Computed values

NbZrS2Te2 [P2/m], sheet, 1 layer by DFT-LDA (remark: doubtful: the k-mesh, or the interpolation on it, may be too coarse) → DOS within ~0.2 eV of EF 0.638 states/eV per atom
Pd3Ru [P6_3/mmc], neutral Pd-on-Ru antisite, 24 atoms/cell by DFT (PBEsol) → DOS within ~0.4 eV of EF 1.508 states/eV per atom, spin polarization around the Fermi energy 1.51 %, net μ_spin per cell 7.43 μB, highest spin moment of any atom 1.086 μB
Cs2InAlBr4Cl2 [I4/mmm] by DFT (PBE) → formation enthalpy -1.5 eV atom⁻¹
GeBi2Se2Te2 [R3m] by DFT (PBE) → computed min. direct gap 0.484 eV
In3Se2S [Cm] by PBE0@PBE → computed min. direct gap 1.650 eV
MgIrAl2 [Fm-3m], Ag replacing Mg, 1 out of 8 by DFT (PBE) → unit-cell parameter a 6.216 angstrom, average distance from the impurity site to the 8 nearest atoms 2.663 angstrom, relative change in volume per atom 0.124 %
CeNi2Ge2 [I4/mmm], (100) facet, film thickness 8.2 Å by MACE-MPA-0 (machine-learned potential) → surface energy γ 1.3 J/m²
germanium diselenide (GeSe2) [P-3m1], isolated sheet, 1 monolayer by RPBE+SOC → DOS within ~0.2 eV of EF 0.260 states/eV per atom